First-principles data

PBEsol + Boltzmann transport run on I4/mmm Pt2Si(112) with a flat, clean surface, in-plane cell area 137 Å² (remark: the same calculation in r2SCAN missed its lab check on pure metals) finished: diffusivity of surface scattering, 1 - p (0 if perfectly specular) = 0.780, dρ/d(1/t) per surface in the thick-film limit, averaged over transport directions = 23.55 μΩ cm nm, (ρ_film − ρ0)·t/2 for a thick film with two identical surfaces, j ∥ [11-1] = 19.68 μΩ cm nm, (ρ_film − ρ0)·t/2 for a thick film with two identical surfaces, j ∥ [1-10] = 27.40 μΩ cm nm, diffuse scattering fraction 1 - p before relaxation (0 for specular scattering) = 0.777, dρ/d(1/t) per surface in the thick-film limit for specularity parameter p = 0 = 30.19 μΩ cm nm